LAK on r2SCAN geometries run on CdTe (space group F-43m) doped with 9.0×10²⁰ cm⁻³ I occupying 6.25% of the Te sublattice, periodic doping, neutral charge state, lattice vectors held at pristine r2SCAN+rVV10 values, SOC off (remark: not checked against measurements) finished: ratio of free-electron concentration to dopant concentration = 1
TASK on r2SCAN geometries run on chlorine-doped Zn₂SnO₄ (P₄₁₂₂) (Cl on 1.56% of O sites, 7.7 × 10²⁰ Cl atoms per cm³), periodic array of neutral dopants, site beside 3 Zn and 1 Sn, at the undoped r2SCAN lattice, no spin-orbit coupling (remark: not checked against measurements) finished: ratio of free-electron concentration to dopant concentration = 1
r2SCAN on r2SCAN+rVV10 geometries run on Cl-doped 2H-WSe₂ (P63/mmc, 6.25% of Se sites substituted, 2.0×10²¹ cm⁻³), periodically doped bulk layered solid, neutral dopants, cell held at the pristine r2SCAN+rVV10 size and shape, no spin-orbit interaction (remark: not checked against measurements) finished: ratio of free-electron concentration to dopant concentration = 1
DFT-r2SCAN run on MgZnO2 (Pmc21) with Ga on 12.5% of the Zn sites (2.6×10²¹ cm⁻³), ordered alloy, periodic array of neutral dopants, at the undoped r2SCAN lattice, no spin-orbit coupling (remark: not checked against measurements) finished: ratio of free-electron concentration to dopant concentration = 1
LAK on r2SCAN geometries run on BP (F-43m) with Te on 1.56% of the P sites (6.7×10²⁰ cm⁻³), periodic array of neutral dopants, at the undoped r2SCAN lattice, no spin-orbit coupling (remark: not checked against measurements) finished: ratio of free-electron concentration to dopant concentration = 1
TASK on r2SCAN geometries run on cubic BN (F-43m) with a 3.12% Si fraction on the B sublattice (2.7×10²¹ cm⁻³), periodic dopants in charge state q = 0, undoped lattice parameters from r2SCAN, w/o SOC (remark: not checked against measurements) finished: ratio of free-electron concentration to dopant concentration = 1
r2SCAN on r2SCAN+rVV10 geometries run on 2H-MoS₂ (P63/mmc) with a substitutional Re_Mo density of 5.8×10²⁰ cm⁻³ (3.12% of the Mo sublattice), periodically doped bulk layered solid, neutral dopants, cell held at the pristine r2SCAN+rVV10 size and shape, no spin-orbit interaction (remark: not checked against measurements) finished: ratio of free-electron concentration to dopant concentration = 1
LAK on r2SCAN+rVV10 geometries run on 2H-WSe2 (P63/mmc) with Br on 1.56% of the Se sites (5.0×10²⁰ cm⁻³), bulk layered crystal, periodic array of neutral dopants, at the undoped r2SCAN+rVV10 lattice, no spin-orbit coupling (remark: not checked against measurements; one dopant per cell can't show mixed charge states) finished: ratio of free-electron concentration to dopant concentration = 1
LAK on r2SCAN geometries run on S-doped GaAlAs₂ (P-4m2, 1.56% of As sites substituted, 3.4×10²⁰ cm⁻³), atomically ordered alloy, neutral dopants on a regular lattice, r2SCAN cell of the dopant-free crystal, SOC off (remark: not checked against measurements) finished: ratio of free-electron concentration to dopant concentration = 1
LAK on r2SCAN geometries run on ZnSe (space group F-43m) doped with 6.9×10²⁰ cm⁻³ I occupying 3.12% of the Se sublattice, periodic dopants in charge state q = 0, undoped lattice parameters from r2SCAN, w/o SOC (remark: not checked against measurements) finished: ratio of free-electron concentration to dopant concentration = 1
TASK on r2SCAN geometries run on In2O3 (Ia-3) with Zr on 1.56% of the In sites (4.8×10²⁰ cm⁻³), periodic array of neutral dopants, site beside 6 O, at the undoped r2SCAN lattice, site symmetry 2, no spin-orbit coupling (remark: not checked against measurements; another form is close in energy, and other methods may prefer it) finished: ratio of free-electron concentration to dopant concentration = 1
LAK on r2SCAN geometries run on cubic SrTiO₃ (Pm-3m) with a 12.5% Sb fraction on the Ti sublattice (2.1×10²¹ cm⁻³), periodic dopants in charge state q = 0, undoped lattice parameters from r2SCAN, w/o SOC (remark: not checked against measurements; forms that distort the whole host were lower) finished: ratio of free-electron concentration to dopant concentration = 1
TASK on r2SCAN geometries run on Zn₂SnO₄ (P₄₁₂₂) with 6.25% Si substitution for Zn (1.5×10²¹ cm⁻³), neutral dopant in a periodic supercell, site coordinated by 4 O, undoped r2SCAN lattice parameters, site symmetry 2, without SOC (remark: not checked against measurements; another form is close in energy, and other methods may prefer it) finished: ratio of free-electron concentration to dopant concentration = 2
DFT-r2SCAN run on Ce_Ga-substituted α-Ga₂O₃ (R-3c) at an Ce fraction of 1.56% on the Ga site, 6.5×10²⁰ cm⁻³, periodic dopants in charge state q = 0, undoped lattice parameters from r2SCAN, w/o SOC (remark: not checked against measurements; one dopant per cell can't show mixed charge states; dopant states pin the Fermi level, so the carrier count is an estimate) finished: ratio of free-electron concentration to dopant concentration = 0.25
LAK on r2SCAN+rVV10 geometries run on 2H-MoTe2 (P63/mmc) with I on 2.08% of the Te sites (5.4×10²⁰ cm⁻³), bulk layered crystal, periodic array of neutral dopants, at the undoped r2SCAN+rVV10 lattice, no spin-orbit coupling (remark: not checked against measurements) finished: ratio of free-electron concentration to dopant concentration = 1